{"compound": "gas-phase dissociative ionization e⁻ + SiF3(OMe) → SiF2(OMe) + F⁺ + 2 e⁻", "method": "CCSD(T)//ωB97X-D3(BJ)", "remark": "not checked against measurements", "thermodynamic threshold (T = 0 K) [eV]": 24.43}
{"compound": "Si0.5Ge0.5(100), with OH on each dimer's Si and H on its Ge, on alternate sides of the row", "system": "surface Si atom (bonded to O, Si and 2 Ge; 1.6 Å below the surface's top heavy atom; one of 2 alike)", "method": "r²SCAN ΔSCF on r²SCAN+rVV10 geometries", "remark": "one random arrangement of the alloy", "Si 2p3/2 binding energy (referenced to the vacuum level, calibrated to one measured line) [eV]": 104.53, "silicon 2p3/2 core-electron binding energy shift (ΔCEBE) from the same level in the substrate [eV]": 0.89, "initial-state contribution to the substrate-referenced silicon 2p3/2 binding-energy shift [eV]": 0.51, "final-state contribution to the Si 2p3/2 core-level shift relative to the substrate peak [eV]": 0.38}
{"compound": "amorphous ternary oxide containing gallium and zinc in a mole ratio of 1 to 2", "system": "O atom (bonded to 4 Zn; 3.11 Å from the defect) at an O vacancy (charge +2; the missing O was bonded to 4 Zn; nearest metals Zn at 2.1 Å, Zn at 2.4 Å, Zn at 2.5 Å, Zn at 2.9 Å and Ga at 3.0 Å)", "method": "r2SCAN meta-GGA", "remark": "not checked against measurements; a learned potential made the glass; includes a lasting rearrangement of the glass; without the cell's charged background, about 0.2 eV higher per unit of positive charge; with the core hole its sign may differ", "initial-state chemical shift of the O 1s binding energy from its mean in the defect-free film [eV]": 0.36, "initial-state O 1s core-level binding energy shift relative to the same atom in the defect-free structure [eV]": 0.26}
{"compound": "the reaction SiICH3* → SiCH3* + I* on Si-terminated TiSi(210) (axes b < c < a)", "method": "harmonic transition-state theory on r²SCAN+rVV10//rev-vdW-DF2", "remark": "the same calculation in rev-vdW-DF2 missed its lab check on barriers", "200 °C forward rate constant, log10(k/s⁻¹)": 10.7, "300 °C forward rate constant, log10(k/s⁻¹)": 11.1, "400 °C forward rate constant, log10(k/s⁻¹)": 11.3, "300 °C reverse rate constant per site at unit coverages, log10(k/s⁻¹)": 13.0}
{"compound": "β-LiPb", "space_group": "Pm-3m", "system": "(111) top surface, current in that plane and perpendicular to [10-1], single crystal with fully diffuse surfaces", "method": "PBEsol + a Boltzmann size-effect model", "remark": "not checked against measurements; its bulk resistivity comes from a calculation that missed its lab check; the phonons aren't converged; the lattice has imaginary phonons at 295 K in one or more functionals", "ρ(295 K) of a square wire, w = h = 5 nm [μΩ·cm]": 31.7, "ρ(295 K) of a square wire, w = h = 10 nm [μΩ·cm]": 21.7, "ρ(295 K) of a square wire, w = h = 20 nm [μΩ·cm]": 16.9}
{"compound": "zinc-blende GaAs", "space_group": "F-43m", "system": "vacancy-vacancy pair (V_As–V_Ga), charge 0, atom: Ga with 3 As at 2.39 to 2.40 Å, 3.0 Å from the defect", "method": "r²SCAN ΔSCF", "remark": "such values missed their lab check, which had only other elements; one k-point can split like atoms by about 0.3 eV; less sure, as charge may have moved towards the hole", "Ga 2p core-electron binding energy shift (ΔCEBE) relative to the pristine lattice [eV]": 0.64, "ΔEB(Ga 2p) due to final-state effects (vs. the pristine host) [eV]": -0.04}
{"compound": "TiN (100), bare", "system": "reaction WCl5 → WCl4* + Cl* at a full inhibitor layer of acetylacetone (enol) (bound by Hacac → C5H7O2* + ½ H2; 3.4 per nm²), less one molecule per cell,, 1.78 nm² cell", "method": "r²SCAN+rVV10", "remark": "not checked against measurements", "final-state energy with products adsorbed, relative to reactants at infinite separation [eV]": -4.22}
{"compound": "Si(100)-(2×1), with one OH and one H on each dimer, and every OH on the same side of the row", "system": "F atom (bonded to Si of the surface) of reacted NF3 (split into N (on Si) and 3 × F (on Si)), coverage 0.85 per nm²", "method": "HSE06 ΔSCF on r²SCAN+rVV10 geometries", "remark": "other products may be lower", "fluorine 1s ionisation energy referred to the adsorbate-free surface's vacuum level after calibration against a single measured line [eV]": 689.72}
{"compound": "SrTiO3 perovskite", "system": "(110) film clamped to the lattice of BaSnO3, space group Cc, pseudocubic axes a ≤ b, single domain at 0 K and fixed strain", "method": "r²SCAN+rVV10 with PBEsol's Born charges and ε∞", "remark": "this method missed its lab check; the cell is polar, so this may be a frozen ferroelectric's response; omits the quantum motion that keeps real SrTiO3 non-polar", "out-of-plane εr between E = −1 and +1 MV/cm": 39.5, "electric-field-induced polarisation normal to the film plane at 1 MV/cm [μC cm⁻²]": 3.41, "capacitive energy density at 1 MV/cm (E ⊥ film plane) [J/cm³]": 1.72}
{"compound": "β-phase Ga2O3 (C2/m) doped on O sites to F/(F + O) = 1.11 at.% (6.3×10²⁰ F atoms/cm³)", "system": "periodic array of neutral dopants, site beside 3 Ga (1 of them tetrahedral), at the undoped r2SCAN lattice, site symmetry m, no spin-orbit coupling", "method": "LAK on r²SCAN geometries", "remark": "the same calculation in HSE06 missed its lab check; another form is close in energy, and other methods may prefer it", "rigid-band optical effective mass of the undoped host along the a axis at the same electron density [m0]": 0.400, "optical effective mass along b of the undoped host in the rigid-band approximation at the same electron concentration [m0]": 0.393, "m*_opt ⊥ ab (rigid-band model of the undoped host at the same electron density) [m0]": 0.386}
{"compound": "clean (010) face of orthorhombic NiSi (Pnma, shortest axis b)", "system": "O atom (bonded to O, and to Si of the surface; one of 2 alike) of intact adsorbed O3, coverage 0.89 per nm²", "method": "PBEsol ΔSCF on r²SCAN+rVV10 geometries", "remark": "its lab check passed, but had no case like this; the thin slab distorts; the surface is metastable, as it has a lower form; at best metastable, as a reacted form is lower", "binding energy of the O 1s photoemission line (zero at the Fermi level, calibrated using one measured line) [eV]": 531.40}
{"compound": "single Rh atom adsorbed on clean AlN(10-10)", "method": "r²SCAN+rVV10", "remark": "this method missed its lab check on barriers", "lowest-barrier direction's hop activation energy [eV]": 0.403, "Ed (hopping, second easiest direction) [eV]": 1.128}
{"compound": "Si-doped tetragonal ZrO2 (P42/nmc) with 3.12% of the cation sites substituted", "system": "stress-free, one quasi-random Zr31SiO64 cell", "method": "HSE06 hybrid DFT", "remark": "not checked against measurements", "one third of the trace of the optical dielectric tensor": 4.70}
{"compound": "Ru(0001)-(2×2) with 0.25 ML of O in hcp sites", "system": "C atom (bonded to O and Co, and to 3 Ru of the surface; one of 2 alike) of intact adsorbed CoCp(CO)2, coverage 0.99 per nm²", "method": "PBEsol ΔSCF on r²SCAN+rVV10 geometries", "remark": "not checked against measurements", "ΔEB(C 1s) relative to C bound to O and Co in CoCp(CO)2 gas after adding Φ of the adsorbate-free surface [eV]": -1.97}
{"compound": "In_Rh in Rh(100) (site depth 3.7 Å)", "method": "rev-vdW-DF2", "In height above the topmost atoms of the clean surface [angstrom]": -3.71, "displacement Δr of In from its nominal lattice site [angstrom]": 0.02, "distance between In and the closest Rh atom [angstrom]": 2.75, "QTAIM charge of In [e]": 0.70, "maximum displacement of the host atoms [angstrom]": 0.09}
{"compound": "low-density amorphous InGaZnO4 (5.53 g/cm³)", "system": "O atom (bonded to 1 In, 2 Ga and 1 Zn at 1.86 to 2.29 Å), defect-free, quenched sample 4", "method": "LAK on r²SCAN geometries", "remark": "such values missed their lab check; a learned potential made the glass", "¹⁷O quadrupolar coupling constant C_Q [MHz]": -1.65}
{"compound": "fluorinated (0001) surface of wurtzite ZnO (initial bridging F coverage 5.6 nm⁻²) at an adsorbed HF coverage of 5.5 nm⁻²", "system": "1.08 nm² cell", "method": "HSE06//r²SCAN+rVV10", "remark": "a rebuilt layer, which a real surface needn't reach; the polar slab has an unscreened field", "valence band maximum of the slab's upper half relative to vacuum [eV]": -6.49, "vacuum-referenced CBM projected on the upper half of the slab [eV]": -2.57}
{"compound": "L21 Ni2HfGa", "system": "r2SCAN structure", "method": "LAK", "ρ₀ × λ, isotropic constant electron mean free path [×10⁻¹⁶ Ω m²]": 10.9}
{"compound": "bare Au(111) substrate", "system": "ordered monolayer of the alkyne C20H38 (R-C≡CH → RCC* + ½ H2, R = octadecyl)", "method": "optB88-vdW on rev-vdW-DF2 geometries", "remark": "not checked against measurements; without the herringbone reconstruction; a small difference, which magnifies errors", "differential reaction energy per molecule from 3.92 to 4.58 molecules/nm² (negative = favorable) [eV]": -2.0, "differential reaction energy per molecule from 4.58 to 5.49 molecules/nm² (negative = favorable) [eV]": -1.7}
{"compound": "isolated neutral Rh–I atom pair", "system": "lowest electronic state found, the interaction energy over the bare nuclei's repulsion", "method": "scalar-relativistic r²SCAN", "remark": "not checked against measurements", "V(r)/[Z₁Z₂e²/(4πε₀r)] at a separation of 1.4 Å": 0.00182, "V(r)/[Z₁Z₂e²/(4πε₀r)] at a separation of 1.5 Å": 0.00121, "V(r)/[Z₁Z₂e²/(4πε₀r)] at a separation of 1.6 Å": 0.000770, "V(r)/[Z₁Z₂e²/(4πε₀r)] at a separation of 1.8 Å": 0.000244, "V(r)/[Z₁Z₂e²/(4πε₀r)] at a separation of 2 Å": -1.62e-05, "V(r)/[Z₁Z₂e²/(4πε₀r)] at a separation of 2.2 Å": -0.000142}
{"compound": "beryllium-doped InP (F-43m) with a dopant concentration of 3.1×10²⁰ atoms/cm³ (1.56% of the indium replaced)", "system": "periodic array of neutral dopants, at the undoped r2SCAN+rVV10 lattice, no spin-orbit coupling", "method": "r2SCAN meta-GGA", "remark": "not checked against measurements", "E_VBM − EF [eV]": 0.109, "depth of EF below the CB edge [eV]": 1.190}
{"compound": "aqueous-phase hydrolysis of the Si-N linkage by H3O⁺ in the Si(OH)3-N(CH3)2 cluster representing SiCN", "system": "3 further explicit waters, etchant at 1 mol/L, associative path", "method": "r²SCAN-D4/SMD//B3LYP-D4", "remark": "this method missed its lab check; the change with temperature is unreliable; ωB97M-V's Si-N barriers are far below those from measured etch rates", "log10 of the per-bond transition state theory rate in s⁻¹ at 80 °C in 1 M etchant": 9.1, "log10 of the per-bond transition state theory rate in s⁻¹ at 160 °C in 1 M etchant": 9.9}
{"compound": "an N vacancy near the interface of Si4O5N2 on Si(001)", "system": "1.0 Å into the amorphous Si4O5N2 from interface 2, at a site bonded to 3 Si", "method": "HSE06 hybrid DFT", "remark": "one site in one model; the defect moves or rebonds away from this site", "total spin magnetization in charge state +1 [Bohr magnetons]": 0.00, "shortest Si-Si distance across the vacancy in charge state +1 [angstrom]": 2.85}
{"compound": "cubic AlAs", "space_group": "F-43m", "system": "C_Al at the ISF on the (111) plane, charge +1", "method": "r2SCAN meta-GGA", "carbon Bader net charge at the nearest site to the fault plane [e]": -0.80, "shortest interatomic distance from C at the site adjacent to the fault plane (closest site) [angstrom]": 2.109, "carbon Bader net charge away from the fault (bulk-like site) [e]": -0.80, "nearest-neighbor distance of C far from the fault [angstrom]": 2.111}
{"compound": "cubic SiC", "space_group": "F-43m", "system": "C-site N at the (111) ESF, charge +1", "method": "r2SCAN meta-GGA", "remark": "not checked against measurements", "dopant segregation energy at the site closest to the fault plane, taken from the side of the polar fault with the lower dopant energy, negative values meaning segregation is favored [eV]": 0.157, "dopant segregation energy at the most favorable site near the fault, taken from the side of the polar fault with the lower dopant energy, negative values meaning segregation is favored [eV]": 0.035}
{"compound": "isolated neutral B–Fe atom pair", "system": "lowest electronic state found, spin-unrestricted", "method": "scalar-relativistic r²SCAN", "remark": "spin-contaminated, so the true ground state's may differ", "net number of unpaired electrons at 1.5 Å": 3}
{"compound": "cubic Li2AuGa", "space_group": "F-43m", "method": "PBEsol + Boltzmann transport with electron-phonon scattering", "remark": "the same calculation in r2SCAN missed its lab check on Hall coefficients for a constant mean free path", "weak-field ordinary Hall coefficient at 295 K [×10⁻¹⁰ m³/C]": 1.12, "phonon-limited μH(295 K) [cm2/V·s]": 14}
{"compound": "MoCl5* dissociation to MoCl4* + Cl* on C2H5/Mo(110) with 3.6 C2H5 species/nm²", "system": "1.12 nm² cell", "method": "r²SCAN+rVV10//rev-vdW-DF2", "remark": "the same calculation in rev-vdW-DF2 missed its lab check on clean surfaces' barriers; only an estimate, as no saddle converged; further bonds break past the saddle", "transition-state energy relative to the gas-phase reactant [eV]": -6.05}
{"compound": "gaseous SnF4(C2H4)⁻", "system": "doublet, anion of: (ethylene)tetrafluorotin", "method": "ωB97X-D3(BJ)", "E_ZPE [eV]": 1.598}
{"compound": "D022 Al3Ti(112) under a thin melt-quenched SiO2 layer", "system": "layer of 38 atoms per nm², mean of 2 samples, 110 Å² surface cell", "method": "r²SCAN + Boltzmann transport", "remark": "this method missed its lab check on pure metals; a learned potential made the layer", "fraction of drift momentum lost in surface scattering, 1 - p (0 if specular)": 0.917, "⟨Δρ·d⟩ per surface, average over current directions, thick film [μΩ cm nm]": 23.16, "thickness-normalized surface resistivity contribution, Δρ·t per surface, thick film, [11-1] current direction [μΩ cm nm]": 27.58, "thickness-normalized surface resistivity contribution, Δρ·t per surface, thick film, [1-10] current direction [μΩ cm nm]": 18.75}
{"compound": "amorphous hydrogenated silicon carbide (a-SiC:H) containing 42 at.% hydrogen (Si40C44H60 model)", "system": "one HF molecule, at one cell's bottleneck, centred 1.34 Å from the nearest atom of the undisturbed glass, closest contact H to H 1.24 Å, at the transition state", "method": "r²SCAN+rVV10", "remark": "the glass is a bond-switching model", "net Bader charge on the molecule [e]": -0.09, "molecular bond length [angstrom]": 0.963, "maximum displacement magnitude among the glass matrix atoms [angstrom]": 1.08, "deformation energy of the glass [eV]": 0.22}
{"compound": "α-cristobalite SiO2(101) with 4.9 single silanols per nm²", "system": "N atom (in C16H42N4Zr; bonded to H, 2 C and Zr) of reacted Zr(NEt2)4 (turned into C16H42N4Zr (with H2 from the slab, on O)), coverage 0.61 per nm²", "method": "r²SCAN ΔSCF on r²SCAN+rVV10 geometries", "remark": "its lab check passed, but had no case like this; other products may be lower", "nitrogen 1s ionisation energy referred to the adsorbate-free surface's vacuum level after calibration against a single measured line [eV]": 405.63}